Computed values

1. ZrTiPbO2 (space group No. 63): optB88-vdW net magnetic moment μ 0.16 μB per atom